{"formula": "surface-hydroxylated m-HfO2(001) (7.6 OH_br/nm²)", "case": "surface Hf atom (bonded to 6 O; 1.5 Å below the adsorbate-free surface's top heavy atom) beside the adsorbed product of the step O-H* + (O)2Hf(NEtMe)2* → (O)3Hf(NEtMe)* + HNEtMe (earlier: Hf(NEtMe)4 binds at O-H and loses NEtMe as HNEtMe, then the grafted group loses NEtMe as HNEtMe to another O-H), adsorbed at an areal density of 0.95/nm²", "xc": "PBEsol ΔSCF on r²SCAN+rVV10 geometries", "remark": "its lab check passed, but had no case like this; the product may have lower forms; less sure for a transition metal in a compound", "Hf 4f7/2 relative binding energy (substrate line set to zero) [eV]": -0.42}